Computed values

| Formula | Symmetry | System | Functional | Remark | Result |
|---|---|---|---|---|---|
| GaAlP2 | P-4m2 | -2.4% biaxial strain in the (110) plane | PBEsol | without LO-TO splitting | highest optical phonon frequency at Γ 459 cm-1 |
| BeMgGe2Sb4 | I-4 | - | LDA | doubtful: the gap is so narrow that the bands may be crossed or inverted | theoretical minimum direct band gap 0.154 eV |
| Cu3Ag5 | P4/mmm | +1.5% strain along [110], no Poisson relaxation | LDA | - | density of states N(E) averaged over approximately E_F ± 0.2 eV 0.279 states/eV per atom |
| RuCo2Ag | P3m1 | at 9 GPa | LAK | doubtful: the run may have ended in a false, metastable or unconverged electronic or spin state | net magnetic moment μ 1.10 μ_B/atom |
| BiOsBa2O6 | R-3 | - | B3LYP | not the ground state | highest spin magnetic moment among all atomic sites 1.687 μB |
| Zn2K3RbSe4 | Cm | - | r²SCAN+rVV10+SOC | - | V/N 29.5 Å³/atom |
| B5N2P2As | I-4m2 | - | GFN1-xTB (tight binding) | without LO-TO splitting | highest optical phonon frequency at Γ 908 cm-1 |
| SnAgBa | P6_3/mmc | - | MACE-MPA-0 (machine-learned potential) | - | formation enthalpy -0.48 eV atom⁻¹ |
| 1T-PtS2 | - | - | HSE06+D3(BJ) | - | highest Gamma-point phonon wavenumber of the calculated cell 391.1 cm-1 |
| GaCuAg | P-6m2 | - | r²SCAN+D3(BJ) | - | density of states N(E) averaged over approximately E_F ± 0.2 eV 0.258 states/eV per atom; mean Fermi speed 9.925 10⁵ m/s |
| Al2RhRu2Ti | Cmmm | - | PET-OMat-S (machine-learned potential) | - | lowest ω_opt(Γ) (< 0 if imaginary) 133.5 cm-1 |
| Na2ZnSnSTe3 | Cm | - | PET-OMat-S (machine-learned potential) | without LO-TO splitting | highest optical phonon frequency at Γ 284 cm-1 |
| Nb3HfP4 | Pm-3m | - | HSE06 | - | longitudinal sound speed in the polycrystalline material 6.613 km/s; transverse elastic wave velocity in the polycrystal 3.823 km/s; θ_D from the mean sound velocity 497.8 K |
| Pd2Pt | Cmcm | constrained to the PtNi2 lattice | r²SCAN | without LO-TO splitting | highest optical phonon frequency at Γ 330 cm-1 |
| Mn3Mg2O8 | P6_3mc | - | HISS | - | highest spin magnetic moment among all atomic sites 2.741 μB |
| Zn3YMg2 | P4/mmm | - | HSE12s | - | lowest ω_opt(Γ) (< 0 if imaginary) 88.99 cm-1 |